1. Ga3In2Bi5 [#119], +2.4% biaxial strain in the (100) plane, other dimensions held: DFT (r2SCAN) min. optical phonon freq. at Γ (imag. as negative) 27.36 cm-1
2. As3Se2 [R-3m]: DFT-PBEsol formation energy from the elements -0.04 eV per atom
3. V2Sn [I4/mmm]: rVV10 (remark: without LO-TO splitting) highest phonon wavenumber at q = 0 (without LO–TO splitting) 266 cm-1
4. K2AsF5 [#107]: DFT (LDA) c33 41.29 GPa, c44 10.48 GPa, Poisson's ratio (Hill) 0.319, v_L (polycrystal) 3.541 km s⁻¹, transverse wave speed c_T in a polycrystalline solid 1.827 km s⁻¹, elastic Debye temperature θ_D 245.2 K
5. Ca2CdO3 [#164]: QSGW calculated band gap 5.17 eV
6. SnSTe [#24], -3% uniaxial strain along [100]: SevenNet-l3i5+D3(BJ) (machine-learned potential) (remark: doubtful: it relaxed to a cell whose proportions differ from the given one's by over 8%) energy difference ΔE with respect to the unstrained lattice 1.487 meV/atom, stress along the uniaxial loading direction (positive for tension) -0.449 GPa
7. YLu3Al4 [Im-3m]: DFT (r2SCAN) density ρ 6.862 g/cm³, mean nearest-neighbor separation 3.050 Å, unit-cell edge length a 7.043 Å, average distance d_avg from Y to the 8 nearest atoms 3.050 Å, average distance d_avg from Lu to the 8 nearest atoms 3.050 Å
8. ZrNb5 [#65]: DFT-PBEsol (remark: doubtful) electron-phonon coupling constant λ 1.731, electronic mean free path at room temperature 1.369 nm
9. SnF2 [#12]: r²SCAN+rVV10 (remark: without LO-TO splitting) highest phonon wavenumber at q = 0 (without LO–TO splitting) 397 cm-1
10. RbAcSe2 [#194]: hybrid DFT (HSE06) calculated band gap 3.34 eV
11. Au4S4IBr3 [P1]: rVV10 transverse wave speed c_T in a polycrystalline solid 1.379 km s⁻¹, elastic Debye temperature θ_D 153.6 K
12. V2In3 [#12]: hybrid DFT (HSE06) formation energy from the elements 0.10 eV per atom